Relaxed structures from a DFT study of these cases:
- a 2-atom Au cluster on α-cristobalite SiO2(101) with 2.4 OSiMe3 and 2.4 OH per nm²
- a single Au adatom on α-cristobalite SiO2(101) with 2.4 OSiMe3 and 2.4 OH per nm²
- a 3-atom Au cluster on α-cristobalite SiO2(101) with 2.4 OSiMe3 and 2.4 OH per nm²
- a 4-atom Au cluster on α-cristobalite SiO2(101) with 2.4 OSiMe3 and 2.4 OH per nm²
- a 5-atom Au cluster on α-cristobalite SiO2(101) with 2.4 OSiMe3 and 2.4 OH per nm²
- a 6-atom Au cluster on α-cristobalite SiO2(101) with 2.4 OSiMe3 and 2.4 OH per nm²

They can include metastable forms and reference structures, such as a clean host or a free molecule. Learned potentials proposed many of the starting structures, and made any amorphous part.

A slab (Au3C12H48O64Si36, net moment 1 μB), relaxed in rev-vdW-DF2 with the first 40 atoms held:
163
Lattice="12.8567 0 0 -2.0524 12.6918 0 0 0 30.6" pbc="T T F"
H 7.08 2.814 2
H 3.353 5.987 2
H -0.375 9.16 2
H 8.755 12.333 2
H 1.73 0.184 2.474
H 10.859 3.357 2.474
H 7.132 6.53 2.474
H 3.405 9.703 2.474
O 5.86 1.102 3.332
O 2.133 4.275 3.332
O 11.262 7.448 3.332
O 7.535 10.621 3.332
Si 6.589 2.542 3.355
Si 2.862 5.715 3.355
Si -0.866 8.888 3.355
Si 8.264 12.061 3.355
Si 2.254 0.294 3.843
O 9.266 0.518 3.774
Si 11.383 3.467 3.843
O 5.539 3.691 3.774
Si 7.656 6.64 3.843
O 1.812 6.864 3.774
Si 3.929 9.813 3.843
O 10.942 10.037 3.774
O 0 2.816 3.898
O 9.129 5.989 3.898
O 5.402 9.162 3.898
O 1.675 12.335 3.898
Si 5.232 0.017 4.345
O 2.383 1.84 4.29
Si 1.505 3.19 4.345
O 11.512 5.013 4.29
Si 10.634 6.363 4.345
O 7.785 8.186 4.29
Si 6.907 9.536 4.345
O 4.058 11.358 4.29
O 7.806 2.577 4.414
O 4.078 5.75 4.414
O 0.351 8.923 4.414
O 9.48 12.096 4.414
Si 1.65 8.067 4.849
Si 9.106 1.713 4.863
O 10.415 2.675 4.893
Si 5.373 4.885 4.871
O 6.689 5.839 4.893
O 2.966 9.016 4.893
Si 10.775 11.231 4.861
O -0.766 12.186 4.893
O 6.983 10.164 5.849
O 5.307 0.64 5.852
O 1.531 3.833 5.861
O 10.654 6.973 5.86
O 8.913 1.066 6.338
O 1.396 7.48 6.336
O 10.533 10.599 6.339
O 5.115 4.289 6.36
O 0.396 1.917 7.182
O 5.897 8.21 7.222
O 2.045 11.413 7.162
Si 4.799 0.185 7.326
O 9.508 5.1 7.321
Si 6.507 9.714 7.333
Si 1.072 3.387 7.363
Si 10.178 6.577 7.364
O 7.292 3.713 7.729
O 3.624 6.926 7.657
O -0.144 9.998 7.749
Si 9.562 1.136 7.828
Si 5.792 4.318 7.843
Si 2.137 7.545 7.774
Si -1.628 10.664 7.806
O 11.071 0.524 7.852
O 3.684 1.234 7.864
O 9.113 7.666 7.918
O 5.344 10.724 7.857
O -0.02 4.426 8.006
Si 12.598 0.899 8.273
O 9.644 2.672 8.343
Si 8.767 4.045 8.325
Si 5.1 7.249 8.272
Si 1.348 10.42 8.25
O -1.444 12.207 8.292
O 6.012 0.174 8.41
O 2.313 3.386 8.417
O 5.878 5.836 8.428
O 11.459 6.628 8.373
O 2.233 9.06 8.372
O 7.715 9.807 8.415
O 8.633 0.238 8.809
O 1.252 6.645 8.789
Si 3.575 2.48 8.909
O 4.915 3.401 8.857
Si -0.117 5.786 8.882
Si 8.976 8.922 8.946
O 10.314 9.859 8.879
Si 5.254 11.99 8.88
O -0.072 1.662 9.7
O 5.007 7.936 9.748
O 1.337 11.11 9.733
O 8.601 4.655 9.824
H 4.76 8.875 9.816
H 0.858 11.953 9.817
H -0.028 8.718 10.236
H 12.149 1.446 10.421
O 3.398 1.887 10.403
O 5.098 11.413 10.389
H 9.279 4.358 10.482
O -0.269 5.579 10.528
O 8.764 8.452 10.466
H 5.908 1.584 10.939
H 7.683 1.585 11.094
H 1.046 3.49 11.132
H 2.637 5.944 11.091
H 11.351 8.332 11.133
Au 8.984 11.97 11.096
H 2.557 7.709 11.164
C -0.41 8.376 11.207
H -0.929 12.647 11.187
Au 11.306 3.879 11.291
C 6.741 1.276 11.585
C 2.204 6.787 11.648
Si 0.33 6.736 11.688
H 2.386 11.363 11.807
Au 10.307 1.636 11.932
Si 2.668 1.797 11.905
H 5.982 7.568 11.912
H -0.142 9.148 11.949
H 6.197 9.328 11.925
Si 4.767 12.121 11.885
H 8.067 5.69 12.029
C 1.761 0.164 12.06
C 1.524 3.252 12.092
H 9.799 6.082 12.06
Si 8.386 8.143 12.06
H 0.388 12.006 12.211
H 2.076 4.135 12.441
C 6.561 8.387 12.359
H 6.674 1.835 12.529
C 8.814 6.37 12.461
H 3.466 10.169 12.547
C 3.232 11.246 12.494
H 2.614 6.764 12.671
H 9.367 10.348 12.733
H 7.123 11.83 12.697
H 0.734 3.026 12.826
H 1.094 0.211 12.937
C 9.392 9.309 13.132
H 4.529 2.862 13.173
H 10.45 9.018 13.203
C 6.114 11.8 13.151
C 3.924 1.95 13.283
H 4.599 1.092 13.371
C -0.269 6.202 13.376
H 6.366 8.404 13.444
H 11.494 6.149 13.454
H 2.938 11.568 13.504
H 8.834 6.218 13.553
H 0.147 5.231 13.681
H 6.005 10.832 13.657
H 6.074 12.592 13.918
H 0.081 6.956 14.101
H 3.364 2.033 14.23
H 8.977 9.349 14.152

A slab (Au3C12H48O64Si36, net moment 1 μB), relaxed in PBEsol with the first 40 atoms held:
163
Lattice="12.8567 0 0 -2.0524 12.6918 0 0 0 30.6" pbc="T T F"
H 7.08 2.814 2
H 3.353 5.987 2
H -0.375 9.16 2
H 8.755 12.333 2
H 1.73 0.184 2.474
H 10.859 3.357 2.474
H 7.132 6.53 2.474
H 3.405 9.703 2.474
O 5.86 1.102 3.332
O 2.133 4.275 3.332
O 11.262 7.448 3.332
O 7.535 10.621 3.332
Si 6.589 2.542 3.355
Si 2.862 5.715 3.355
Si -0.866 8.888 3.355
Si 8.264 12.061 3.355
Si 2.254 0.294 3.843
O 9.266 0.518 3.774
Si 11.383 3.467 3.843
O 5.539 3.691 3.774
Si 7.656 6.64 3.843
O 1.812 6.864 3.774
Si 3.929 9.813 3.843
O 10.942 10.037 3.774
O 0 2.816 3.898
O 9.129 5.989 3.898
O 5.402 9.162 3.898
O 1.675 12.335 3.898
Si 5.232 0.017 4.345
O 2.383 1.84 4.29
Si 1.505 3.19 4.345
O 11.512 5.013 4.29
Si 10.634 6.363 4.345
O 7.785 8.186 4.29
Si 6.907 9.536 4.345
O 4.058 11.358 4.29
O 7.806 2.577 4.414
O 4.078 5.75 4.414
O 0.351 8.923 4.414
O 9.48 12.096 4.414
Si 9.107 1.723 4.845
O 10.418 2.672 4.883
Si 5.377 4.889 4.856
O 6.686 5.845 4.883
Si 1.653 8.065 4.859
O 2.962 9.02 4.881
Si 10.778 11.235 4.863
O -0.767 12.188 4.882
O 5.292 0.631 5.85
O 10.683 7 5.84
O 1.558 3.805 5.853
O 6.908 10.125 5.877
O 8.885 1.134 6.334
O 5.156 4.271 6.337
O 1.466 7.472 6.354
O 10.535 10.665 6.36
O 9.508 5.104 7.189
Si 4.82 0.205 7.34
O 0.478 1.875 7.261
Si 1.115 3.363 7.348
Si 10.203 6.565 7.325
O 2.118 11.415 7.258
O 5.804 8.278 7.376
Si 6.497 9.739 7.406
O 11.082 0.585 7.714
O -0.137 10.11 7.722
Si 9.602 1.224 7.781
O 7.338 3.697 7.756
Si 5.841 4.321 7.806
Si 2.104 7.537 7.847
Si -1.641 10.691 7.837
O 3.706 1.25 7.88
O -0.018 4.378 7.915
O 3.606 6.938 7.858
O 9.11 7.611 7.896
O 5.428 10.804 8.025
Si 12.557 0.911 8.316
O 9.721 2.744 8.339
Si 8.826 4.097 8.268
O 5.967 5.843 8.346
O 11.459 6.561 8.346
Si 1.336 10.45 8.315
O 6.066 0.271 8.38
O 2.36 3.431 8.384
Si 5.108 7.225 8.405
O 2.147 9.052 8.426
O 7.77 9.789 8.409
O -1.555 12.199 8.442
O 8.697 0.366 8.807
O 4.955 3.431 8.827
O 1.204 6.602 8.814
Si 3.612 2.522 8.888
Si -0.135 5.69 8.866
Si 9.008 8.87 8.922
O 10.357 9.769 8.852
Si 5.31 12.154 8.907
O 12.504 1.567 9.805
O 8.85 4.727 9.769
O 1.281 11.12 9.794
H 12.244 2.502 9.874
H 8.281 5.499 9.939
O 5.196 7.693 9.949
H 0.951 12.03 9.89
O 3.393 1.966 10.386
O -0.345 5.204 10.399
H 4.542 8.327 10.361
O 8.807 8.337 10.424
H 7.742 2.424 10.529
O 5.175 11.908 10.536
H -0.027 8.235 10.636
H 11.086 8.025 10.952
H 10.153 1.087 11.137
H 6.147 1.945 11.161
H 8.068 12.009 11.195
Au 3.82 10.302 11.307
C 7.224 1.964 11.384
H 3.8 4.886 11.404
H 6.609 6.312 11.386
C -0.767 7.879 11.375
H 6.283 9.679 11.367
H 0.908 3.43 11.621
C 9.747 0.227 11.689
H 2.037 6.411 11.657
Si 7.882 0.266 11.756
Si -0.38 6.118 11.804
Si 3.197 2.513 11.959
H 5.205 3.951 11.951
H 8.175 5.651 11.996
Si 8.168 8.16 11.959
H 0.864 1.722 12.111
C 4.131 4.121 12.125
C 7.43 6.455 12.108
Au 2.595 8.244 12.076
H 7.384 2.625 12.253
C 1.372 2.684 12.285
H -0.658 8.532 12.256
C 6.897 9.473 12.262
H 10.301 5.197 12.541
C 1.346 6.196 12.54
H 7.386 10.407 12.582
H 10.163 0.249 12.709
H 3.592 0.208 12.883
C 11.32 5.228 12.956
H 1.771 5.303 13.015
C 3.911 1.25 13.122
H 5.01 1.265 13.118
H 11.663 4.189 13.088
H 4.022 4.545 13.137
H 6.995 6.348 13.115
H 6.205 9.157 13.06
H 10.017 9.361 13.102
H 1.193 2.982 13.331
H 1.329 7.006 13.315
H 10.222 7.603 13.324
C 9.482 8.411 13.259
Au 1.974 10.552 13.26
H 4.136 12.141 13.429
C 5.22 12.361 13.409
H 5.742 11.452 13.741
H 11.281 5.701 13.95
H 7.473 0.465 14.149
H 3.579 1.461 14.152
H 8.967 8.478 14.233

A slab (Au3C12H48O64Si36, net moment 1 μB), relaxed in rev-vdW-DF2 with the first 40 atoms held:
163
Lattice="12.8567 0 0 -2.0524 12.6918 0 0 0 30.6" pbc="T T F"
H 7.08 2.814 2
H 3.353 5.987 2
H -0.375 9.16 2
H 8.755 12.333 2
H 1.73 0.184 2.474
H 10.859 3.357 2.474
H 7.132 6.53 2.474
H 3.405 9.703 2.474
O 5.86 1.102 3.332
O 2.133 4.275 3.332
O 11.262 7.448 3.332
O 7.535 10.621 3.332
Si 6.589 2.542 3.355
Si 2.862 5.715 3.355
Si -0.866 8.888 3.355
Si 8.264 12.061 3.355
Si 2.254 0.294 3.843
O 9.266 0.518 3.774
Si 11.383 3.467 3.843
O 5.539 3.691 3.774
Si 7.656 6.64 3.843
O 1.812 6.864 3.774
Si 3.929 9.813 3.843
O 10.942 10.037 3.774
O 0 2.816 3.898
O 9.129 5.989 3.898
O 5.402 9.162 3.898
O 1.675 12.335 3.898
Si 5.232 0.017 4.345
O 2.383 1.84 4.29
Si 1.505 3.19 4.345
O 11.512 5.013 4.29
Si 10.634 6.363 4.345
O 7.785 8.186 4.29
Si 6.907 9.536 4.345
O 4.058 11.358 4.29
O 7.806 2.577 4.414
O 4.078 5.75 4.414
O 0.351 8.923 4.414
O 9.48 12.096 4.414
Si 9.106 1.721 4.849
O 10.42 2.672 4.893
Si 5.376 4.887 4.862
O 6.688 5.845 4.893
Si 1.651 8.061 4.866
O 2.963 9.019 4.891
Si 10.775 11.232 4.869
O -0.765 12.186 4.893
O 5.291 0.641 5.849
O 10.689 7.01 5.838
O 1.561 3.815 5.852
O 6.903 10.14 5.878
O 8.875 1.12 6.334
O 5.157 4.252 6.34
O 1.453 7.453 6.359
O 10.518 10.641 6.361
O 9.498 5.107 7.187
O 2.063 11.427 7.232
Si 4.779 0.215 7.329
O 0.447 1.893 7.255
Si 1.09 3.385 7.346
Si 10.185 6.579 7.319
O 5.778 8.271 7.338
Si 6.458 9.743 7.399
O 11.073 0.546 7.725
O -0.161 10.049 7.733
Si 9.594 1.202 7.783
O 3.662 1.276 7.843
O 7.342 3.672 7.78
Si 5.843 4.306 7.813
Si -1.656 10.669 7.839
O -0.05 4.415 7.881
O 3.593 6.896 7.871
Si 2.097 7.525 7.854
O 9.076 7.634 7.856
O 5.372 10.802 8.017
Si 12.556 0.895 8.307
O 9.735 2.728 8.338
Si 8.838 4.087 8.272
O 5.982 5.838 8.333
Si 1.318 10.436 8.299
O 6.011 0.277 8.393
O 2.323 3.455 8.404
O 11.425 6.592 8.365
Si 5.105 7.213 8.385
O 2.17 9.055 8.404
O 7.715 9.793 8.431
O -1.526 12.193 8.414
O 8.663 0.356 8.798
O 4.935 3.43 8.832
O 1.176 6.621 8.836
Si 3.58 2.529 8.881
Si -0.165 5.704 8.868
Si 8.966 8.869 8.917
O 10.313 9.783 8.868
Si 5.263 12.156 8.906
O 12.511 1.537 9.806
O 8.879 4.724 9.777
O 1.259 11.115 9.779
H 12.166 2.441 9.906
H 8.371 5.54 9.933
O 5.213 7.723 9.92
H 0.849 11.99 9.89
O 3.368 1.949 10.375
H 7.646 2.436 10.437
O -0.379 5.188 10.392
H 4.499 8.255 10.356
O 8.769 8.271 10.401
O 5.14 11.928 10.542
H -0.046 8.205 10.684
H 11.055 8.008 10.899
H 10.094 1.228 11.143
H 6.072 1.937 11.092
H 8.062 12.15 11.084
H 3.639 4.934 11.185
H 6.301 9.696 11.197
C 7.148 2.001 11.313
Au 3.724 10.343 11.342
H 6.589 6.266 11.388
C -0.829 7.853 11.378
C 9.722 0.321 11.642
H 0.814 3.342 11.602
Si 7.849 0.323 11.734
H 5.1 4.11 11.757
Si -0.49 6.074 11.818
Si 3.167 2.577 11.926
H 1.957 6.258 11.876
Si 8.104 8.168 11.938
C 4.025 4.244 11.953
H 0.893 1.648 12.127
H 8.107 5.66 12.135
Au 2.589 8.203 12.091
C 6.831 9.504 12.137
H 7.29 2.703 12.151
C 7.358 6.465 12.151
C 1.334 2.645 12.273
H -0.766 8.5 12.266
H 10.144 5.116 12.384
H 7.305 10.436 12.474
H 10.155 0.292 12.655
C 1.182 6.11 12.681
H 3.712 0.36 12.937
H 3.924 4.739 12.931
C 11.127 5.163 12.874
H 6.079 9.207 12.887
H 11.477 4.13 13.022
H 6.858 6.42 13.132
H 9.923 9.438 13.063
C 3.954 1.42 13.158
H 5.046 1.517 13.194
H 1.504 5.216 13.226
H 1.146 2.95 13.315
C 9.392 8.493 13.257
Au 1.766 10.507 13.262
H 1.164 6.949 13.411
H 10.136 7.699 13.383
C 5.227 12.443 13.417
H 4.141 12.28 13.481
H 5.723 11.517 13.732
H 11.008 5.624 13.866
H 7.546 0.539 14.143
H 3.566 1.634 14.166
H 8.857 8.606 14.214

A slab (Au4C12H48O64Si36), relaxed in r2SCAN+rVV10 with the first 40 atoms held:
164
Lattice="12.8567 0 0 -2.0524 12.6918 0 0 0 30.6" pbc="T T F"
H 7.08 2.814 2
H 3.353 5.987 2
H -0.375 9.16 2
H 8.755 12.333 2
H 1.73 0.184 2.474
H 10.859 3.357 2.474
H 7.132 6.53 2.474
H 3.405 9.703 2.474
O 5.86 1.102 3.332
O 2.133 4.275 3.332
O 11.262 7.448 3.332
O 7.535 10.621 3.332
Si 6.589 2.542 3.355
Si 2.862 5.715 3.355
Si -0.866 8.888 3.355
Si 8.264 12.061 3.355
Si 2.254 0.294 3.843
O 9.266 0.518 3.774
Si 11.383 3.467 3.843
O 5.539 3.691 3.774
Si 7.656 6.64 3.843
O 1.812 6.864 3.774
Si 3.929 9.813 3.843
O 10.942 10.037 3.774
O 0 2.816 3.898
O 9.129 5.989 3.898
O 5.402 9.162 3.898
O 1.675 12.335 3.898
Si 5.232 0.017 4.345
O 2.383 1.84 4.29
Si 1.505 3.19 4.345
O 11.512 5.013 4.29
Si 10.634 6.363 4.345
O 7.785 8.186 4.29
Si 6.907 9.536 4.345
O 4.058 11.358 4.29
O 7.806 2.577 4.414
O 4.078 5.75 4.414
O 0.351 8.923 4.414
O 9.48 12.096 4.414
Si 9.104 1.725 4.834
Si 5.375 4.892 4.843
Si 1.649 8.066 4.845
O 10.412 2.671 4.867
O 6.681 5.845 4.867
O 2.958 9.013 4.866
Si 10.776 11.235 4.853
O -0.773 12.186 4.867
O 5.297 0.652 5.829
O 1.564 3.796 5.844
O 10.689 6.998 5.83
O 6.9 10.132 5.866
O 8.883 1.138 6.316
O 5.165 4.288 6.322
O 1.439 7.475 6.332
O 10.547 10.645 6.338
O 2.091 11.412 7.122
O 9.535 5.088 7.177
Si 4.777 0.202 7.291
O 0.442 1.896 7.259
Si 1.106 3.368 7.331
Si 10.205 6.557 7.303
O 5.794 8.255 7.312
Si 6.469 9.72 7.373
O 11.058 0.591 7.719
Si 9.576 1.207 7.766
O 3.691 1.272 7.806
O 7.337 3.743 7.751
Si 5.831 4.326 7.791
O 3.575 6.941 7.804
Si 2.083 7.552 7.811
O 9.101 7.598 7.848
O -0.158 10.09 7.756
Si -1.658 10.682 7.821
O -0.006 4.418 7.854
O 5.389 10.757 8.006
Si 8.833 4.098 8.249
Si 1.341 10.479 8.222
O 6.018 0.227 8.333
Si 12.541 0.904 8.297
O 9.671 2.719 8.338
O 5.916 5.845 8.347
O 11.449 6.567 8.33
Si 5.073 7.225 8.335
O 2.342 3.423 8.367
O 2.148 9.074 8.359
O 7.733 9.755 8.377
O -1.591 12.191 8.392
O 8.649 0.323 8.743
Si 3.6 2.511 8.841
O 4.944 3.415 8.773
Si -0.135 5.703 8.823
O 1.184 6.639 8.793
O 10.318 9.759 8.809
Si 5.26 12.125 8.849
Si 8.984 8.852 8.868
O 1.388 11.404 9.537
O 8.879 4.75 9.737
O 12.495 1.546 9.786
H 12.219 2.463 9.884
H 8.366 5.549 9.895
O 5.119 7.765 9.86
H 4.463 8.403 10.193
O 3.418 1.997 10.345
H 7.694 2.375 10.348
O -0.333 5.178 10.337
H 0.858 11.252 10.34
O 8.768 8.284 10.351
O 5.129 11.882 10.476
H -0.126 8.175 10.611
H 11.006 7.901 10.854
H 6.106 1.907 10.955
H 8.025 12.098 10.986
H 10.094 1.154 11.136
H 3.647 4.968 11.063
H 6.323 9.694 11.092
C 7.168 1.952 11.204
H 6.586 6.274 11.208
C -0.872 7.795 11.318
Au 3.697 10.374 11.343
C 9.7 0.239 11.583
Si 7.833 0.275 11.647
H 0.865 3.343 11.561
H 5.117 4.189 11.627
C 4.052 4.315 11.842
Si -0.458 6.044 11.751
H 1.965 6.307 11.768
Si 3.229 2.636 11.864
Si 8.079 8.147 11.854
H 7.295 2.651 12.036
H 8.04 5.65 12.029
C 7.307 6.46 12.008
C 6.81 9.483 12.043
H 1.012 1.664 12.092
Au 2.592 8.216 12.09
C 1.408 2.677 12.233
H -0.838 8.456 12.187
H 10.222 5.061 12.323
H 7.277 10.399 12.405
Au 1.241 10.458 12.442
Au -0.954 11.682 12.456
H 10.124 0.148 12.587
C 1.224 6.116 12.587
H 3.969 4.838 12.798
C 11.197 5.112 12.813
H 6.037 9.188 12.758
H 3.833 0.487 12.91
H 11.554 4.088 12.947
H 6.751 6.411 12.949
H 9.92 9.322 13.034
C 4.067 1.54 13.106
H 5.148 1.669 13.104
H 1.585 5.221 13.087
C 9.348 8.401 13.19
H 1.208 2.971 13.266
H 1.189 6.923 13.338
H 10.052 7.577 13.284
C 5.168 12.413 13.311
H 4.08 12.339 13.369
H 5.591 11.454 13.61
H 11.07 5.557 13.801
H 7.536 0.467 14.049
H 3.705 1.767 14.112
H 8.819 8.496 14.144

A slab (Au4C12H48O64Si36), relaxed in r2SCAN+rVV10 with the first 40 atoms held:
164
Lattice="12.8567 0 0 -2.0524 12.6918 0 0 0 30.6" pbc="T T F"
H 7.08 2.814 2
H 3.353 5.987 2
H -0.375 9.16 2
H 8.755 12.333 2
H 1.73 0.184 2.474
H 10.859 3.357 2.474
H 7.132 6.53 2.474
H 3.405 9.703 2.474
O 5.86 1.102 3.332
O 2.133 4.275 3.332
O 11.262 7.448 3.332
O 7.535 10.621 3.332
Si 6.589 2.542 3.355
Si 2.862 5.715 3.355
Si -0.866 8.888 3.355
Si 8.264 12.061 3.355
Si 2.254 0.294 3.843
O 9.266 0.518 3.774
Si 11.383 3.467 3.843
O 5.539 3.691 3.774
Si 7.656 6.64 3.843
O 1.812 6.864 3.774
Si 3.929 9.813 3.843
O 10.942 10.037 3.774
O 0 2.816 3.898
O 9.129 5.989 3.898
O 5.402 9.162 3.898
O 1.675 12.335 3.898
Si 5.232 0.017 4.345
O 2.383 1.84 4.29
Si 1.505 3.19 4.345
O 11.512 5.013 4.29
Si 10.634 6.363 4.345
O 7.785 8.186 4.29
Si 6.907 9.536 4.345
O 4.058 11.358 4.29
O 7.806 2.577 4.414
O 4.078 5.75 4.414
O 0.351 8.923 4.414
O 9.48 12.096 4.414
Si 9.104 1.723 4.836
Si 5.376 4.893 4.845
Si 1.648 8.069 4.837
O 10.412 2.671 4.868
O 6.682 5.845 4.866
O 2.957 9.016 4.866
Si 10.779 11.231 4.853
O -0.778 12.195 4.867
O 5.252 0.614 5.849
O 1.524 3.816 5.846
O 10.677 7.003 5.828
O 6.95 10.164 5.838
O 8.89 1.13 6.317
O 5.177 4.297 6.33
O 1.424 7.479 6.316
O 10.609 10.599 6.331
O 9.627 5.084 7.244
O 5.87 8.243 7.233
O 0.504 1.929 7.321
Si 10.262 6.57 7.326
Si 6.507 9.723 7.326
O 2.108 11.427 7.328
Si 4.824 0.207 7.356
Si 1.146 3.413 7.365
O 3.645 6.916 7.628
O 11.106 0.611 7.668
O 7.388 3.779 7.695
Si 9.601 1.183 7.76
Si 5.881 4.344 7.784
Si 2.156 7.527 7.751
O -0.103 10.064 7.848
Si -1.607 10.647 7.819
O 3.749 1.266 7.92
O 9.151 7.588 7.905
O 5.395 10.747 7.901
O 0.032 4.397 8.003
Si 5.105 7.233 8.242
O 6.128 0.267 8.313
Si 12.582 0.878 8.255
O 9.68 2.687 8.349
O 2.439 3.476 8.325
Si 8.87 4.083 8.266
O 11.551 6.619 8.29
O 2.258 9.03 8.337
O 7.759 9.771 8.336
O -1.523 12.186 8.311
O 5.947 5.86 8.356
Si 1.395 10.408 8.372
O 8.743 0.247 8.745
O 1.302 6.605 8.749
O 5.032 3.422 8.79
O 10.325 9.784 8.815
Si 5.325 12.075 8.818
Si 3.662 2.565 8.878
Si -0.068 5.761 8.876
Si 8.991 8.875 8.88
O 5.02 7.843 9.743
O 12.522 1.392 9.816
O 8.862 4.677 9.774
H 8.441 5.527 9.934
H 4.552 8.675 9.867
O 1.464 11.005 9.868
H 12.301 2.302 10.041
H -0.124 8.513 10.184
O 3.428 2.133 10.403
O -0.269 5.448 10.443
O 8.697 8.357 10.364
H 0.692 11.337 10.359
O 5.161 11.668 10.372
H 7.79 2.101 10.701
H 11.121 8.154 10.796
H 6.072 1.756 10.928
H 4.063 5.115 11.086
C -0.681 8.188 11.066
H 2.357 6.991 11.21
H 9.929 0.113 11.44
C 7.059 1.66 11.385
Au -1.393 12.608 11.381
H 1.058 3.815 11.463
H 6.34 9.798 11.458
H 5.423 4.118 11.6
H 7.162 5.982 11.732
Si -0.04 6.565 11.684
Si 5.455 12.583 11.721
C 4.394 4.396 11.84
H -0.554 8.973 11.822
Si 3.323 2.868 11.894
Si 8.198 8.212 11.937
H 8.885 5.797 12.107
C 1.762 6.771 12.098
H 5.733 8.267 12.079
C 1.535 3.22 12.243
C 6.528 9.006 12.184
H 1.004 2.263 12.332
H 7.077 2.26 12.298
C 7.997 6.398 12.306
C 7.228 12.488 12.263
H 3.332 11.908 12.439
H 2.196 5.906 12.597
H 7.548 11.495 12.574
H 9.749 10.004 12.684
H 4.401 4.911 12.804
H 1.851 7.629 12.776
H 10.815 5.859 12.978
C 9.455 9.014 13.05
Au -0.315 11.087 13.03
C 4.301 11.786 12.994
H 9.456 0.482 13.096
H 3.399 0.742 13.131
H 10.367 8.423 13.138
H 4.644 10.749 13.085
H 4.999 1.521 13.154
C 3.927 1.699 13.205
H 1.422 3.748 13.193
C 11.887 5.929 13.164
H 6.472 9.433 13.189
H 7.743 6.271 13.362
H -0.613 4.939 13.456
Au 2.285 10.69 13.622
H 4.318 12.317 13.945
H -0.82 6.604 14.014
H 9.04 9.137 14.054
H 3.705 2.117 14.191
Au 0.503 9.276 14.772

A slab (Au4C12H48O64Si36), relaxed in r2SCAN+rVV10 with the first 40 atoms held:
164
Lattice="12.8567 0 0 -2.0524 12.6918 0 0 0 30.6" pbc="T T F"
H 7.08 2.814 2
H 3.353 5.987 2
H -0.375 9.16 2
H 8.755 12.333 2
H 1.73 0.184 2.474
H 10.859 3.357 2.474
H 7.132 6.53 2.474
H 3.405 9.703 2.474
O 5.86 1.102 3.332
O 2.133 4.275 3.332
O 11.262 7.448 3.332
O 7.535 10.621 3.332
Si 6.589 2.542 3.355
Si 2.862 5.715 3.355
Si -0.866 8.888 3.355
Si 8.264 12.061 3.355
Si 2.254 0.294 3.843
O 9.266 0.518 3.774
Si 11.383 3.467 3.843
O 5.539 3.691 3.774
Si 7.656 6.64 3.843
O 1.812 6.864 3.774
Si 3.929 9.813 3.843
O 10.942 10.037 3.774
O 0 2.816 3.898
O 9.129 5.989 3.898
O 5.402 9.162 3.898
O 1.675 12.335 3.898
Si 5.232 0.017 4.345
O 2.383 1.84 4.29
Si 1.505 3.19 4.345
O 11.512 5.013 4.29
Si 10.634 6.363 4.345
O 7.785 8.186 4.29
Si 6.907 9.536 4.345
O 4.058 11.358 4.29
O 7.806 2.577 4.414
O 4.078 5.75 4.414
O 0.351 8.923 4.414
O 9.48 12.096 4.414
Si 9.104 1.725 4.834
Si 5.376 4.892 4.843
Si 1.649 8.066 4.845
O 10.412 2.671 4.866
O 6.681 5.845 4.866
O 2.958 9.012 4.865
Si 10.776 11.235 4.853
O -0.774 12.187 4.867
O 5.297 0.66 5.824
O 1.563 3.791 5.845
O 10.691 6.995 5.831
O 6.896 10.129 5.867
O 8.886 1.141 6.316
O 5.164 4.289 6.322
O 1.437 7.478 6.332
O 10.547 10.645 6.338
O 2.076 11.415 7.083
O 9.52 5.094 7.178
Si 4.761 0.204 7.279
O 0.412 1.912 7.272
Si 1.094 3.376 7.332
Si 10.195 6.561 7.302
O 5.78 8.257 7.317
Si 6.458 9.72 7.374
O 11.042 0.589 7.748
Si 9.562 1.212 7.774
O 3.674 1.277 7.79
O 7.327 3.745 7.764
Si 5.821 4.327 7.795
O -0.007 4.445 7.839
O 3.562 6.942 7.817
Si 2.074 7.565 7.813
O 9.092 7.608 7.834
O -0.166 10.094 7.77
Si -1.666 10.685 7.823
O 5.378 10.761 8.002
Si 1.339 10.493 8.204
O 5.994 0.22 8.33
Si 12.529 0.907 8.309
O 9.661 2.725 8.343
Si 8.823 4.105 8.255
O 11.429 6.571 8.341
Si 5.061 7.227 8.342
O 2.151 9.092 8.345
O 2.325 3.423 8.373
O 5.901 5.845 8.353
O 7.719 9.756 8.382
O -1.594 12.198 8.387
O 8.621 0.334 8.742
Si 3.586 2.508 8.835
O 4.928 3.414 8.77
Si -0.144 5.716 8.822
O 1.163 6.668 8.798
O 10.304 9.767 8.809
Si 5.239 12.126 8.846
Si 8.973 8.854 8.864
O 1.416 11.435 9.504
O 8.874 4.761 9.74
O 12.502 1.529 9.807
H 12.233 2.445 9.925
H 8.396 5.584 9.883
O 5.112 7.766 9.867
H 4.472 8.422 10.195
O 3.403 1.987 10.337
H 7.631 2.353 10.309
O -0.333 5.172 10.331
O 8.762 8.27 10.342
H 0.798 11.386 10.259
O 5.107 11.883 10.473
H -0.164 8.164 10.614
H 10.974 7.876 10.882
H 6.068 1.908 10.989
H 6.341 9.714 11.04
H 8.005 12.124 10.959
H 10.061 1.178 11.137
H 3.638 4.954 11.083
C 7.139 1.952 11.195
H 6.583 6.268 11.232
C -0.896 7.774 11.33
Au 3.678 10.373 11.343
Si 7.811 0.279 11.64
C 9.677 0.253 11.572
H 0.859 3.338 11.563
H 5.112 4.169 11.627
Si -0.468 6.025 11.752
H 1.946 6.319 11.772
Si 8.068 8.159 11.846
Si 3.22 2.617 11.86
C 4.05 4.293 11.851
H 7.304 2.667 12.006
H 8.048 5.665 12.048
C 7.308 6.468 12.025
C 6.793 9.493 12.006
H 0.996 1.663 12.114
Au 2.578 8.222 12.114
Au -0.972 11.734 12.074
C 1.401 2.675 12.238
H -0.854 8.431 12.202
H 10.214 5.029 12.302
Au 1.176 10.447 12.342
H 7.248 10.405 12.393
H 10.108 0.149 12.571
C 1.212 6.108 12.592
H 5.993 9.193 12.689
H 3.973 4.805 12.814
C 11.183 5.085 12.803
H 3.839 0.451 12.854
H 11.544 4.063 12.944
H 6.759 6.426 12.971
H 9.901 9.361 13.006
C 4.047 1.5 13.093
H 5.125 1.647 13.127
H 1.586 5.212 13.083
C 9.331 8.443 13.182
H 1.211 2.983 13.27
H 1.168 6.907 13.349
H 10.037 7.622 13.3
C 5.153 12.417 13.308
H 4.07 12.295 13.354
H 5.615 11.482 13.626
H 11.043 5.532 13.789
H 7.478 0.495 14.038
H 3.652 1.686 14.095
H 8.797 8.561 14.131
